Computed values

At the r2SCAN meta-GGA level, MgIn3Te4 (Pm-3m) shows a magnetization M of 0.00 μ_B/atom. At the r2SCAN meta-GGA level, Ni2In2O7 (Imma) shows a magnetization M of 0.00 μ_B/atom. At the r2SCAN+rVV10 level, CsYZnTe3 (Cmcm) shows a magnetization M of 0.00 μ_B/atom. At the r2SCAN meta-GGA level, Mg20Ti7O26 (R3m) (remark: the magnetic order is undecided) shows a magnetization M of 0.00 μ_B/atom. At the HSE06 hybrid DFT level, Th2SnO5 (P4/nmm) shows a magnetization M of 0.00 μ_B/atom. According to r2SCAN meta-GGA, Mo4GaB4 (P-4m2) has a magnetization M of 0.00 μ_B/atom. According to r2SCAN+rVV10, La4YON4 (C2/m) has a magnetization M of 0.00 μ_B/atom. At the r2SCAN meta-GGA level, B5C6N5 (Cc) shows a magnetization M of 0.00 μ_B/atom. According to r2SCAN meta-GGA, GaTaNb4O12 (Cmmm) (remark: the magnetic order is undecided) has a magnetization M of 0.11 μ_B/atom. According to r2SCAN meta-GGA, Pb2ScHf6N6 (R-3m) has a magnetization M of 0.00 μ_B/atom. At the r2SCAN+rVV10 level, NiAuIn3 (P3m1) shows a magnetization M of 0.00 μ_B/atom. According to r2SCAN+rVV10, CsIr2B2 (I4/mmm) has a magnetization M of 0.00 μ_B/atom. According to r2SCAN meta-GGA, CoNi3Pd2 (C2/m) has a magnetization M of 0.83 μ_B/atom. At the r2SCAN meta-GGA level, Sc6Ti3C7 (P-31m) (remark: the magnetic order is undecided) shows a magnetization M of 0.13 μ_B/atom. At the r2SCAN meta-GGA level, Zr2Re7N14 (C2221) shows a magnetization M of 0.00 μ_B/atom. At the r2SCAN+rVV10 level, SrSiO3 (Cmcm) shows a magnetization M of 0.00 μ_B/atom. At the HSE06 hybrid DFT level, GdYSiO5 (P21/c) (remark: the magnetic order is undecided) shows a magnetization M of 0.00 μ_B/atom. At the r2SCAN meta-GGA level, MgNiIr4Zn2 (Pmm2) shows a magnetization M of 0.17 μ_B/atom. At the r2SCAN meta-GGA level, Yb2TaN3 (C2/c) shows a magnetization M of 0.00 μ_B/atom. At the r2SCAN meta-GGA level, ordered In0.5Al0.5F3 (R-3) shows a magnetization M of 0.00 μ_B/atom. According to HSE06 hybrid DFT, RaGeSi5N8 (Pmn21) has a magnetization M of 0.00 μ_B/atom. At the r2SCAN+rVV10 level, ordered In2Se1.5S1.5 (P3m1) shows a magnetization M of 0.00 μ_B/atom. According to r2SCAN+rVV10, YBi2O4Cl (P4/mmm) has a magnetization M of 0.00 μ_B/atom. At the r2SCAN+rVV10 level, GaHfSe3 (P63/mmc) shows a magnetization M of 0.00 μ_B/atom. According to r2SCAN meta-GGA, Ba2SrMgTa2O9 (P-3m1) has a magnetization M of 0.00 μ_B/atom. At the r2SCAN meta-GGA level, Zn2Ga2O5 (Cmcm) shows a magnetization M of 0.00 μ_B/atom. According to r2SCAN+rVV10, Mg2CdTeSe2 (Cmc21) has a magnetization M of 0.00 μ_B/atom. At the DFT (PBEsol) level, LaHf6N9 (P-31m) shows a magnetization M of 0.00 μ_B/atom. According to r2SCAN+rVV10, NaHf6N7 (P-3m1) has a magnetization M of 0.00 μ_B/atom. At the r2SCAN meta-GGA level, Co4Ni4IrCu3 (P-3m1) (remark: the magnetic order is undecided) shows a magnetization M of 0.89 μ_B/atom. According to r2SCAN meta-GGA, PbSn2O6 (P42/mnm) has a magnetization M of 0.00 μ_B/atom. At the r2SCAN meta-GGA level, Co3AlSi4 (R-3m) shows a magnetization M of 0.00 μ_B/atom.